DFT results

monoclinic PtRh6Sn [C2/m]
functional: r2SCAN
density of states at the Fermi level: 1.39 per eV per atom

monoclinic C2MnNb4S4 [P2/m]
functional: r2SCAN
density of states at the Fermi level: 0.29 per eV per atom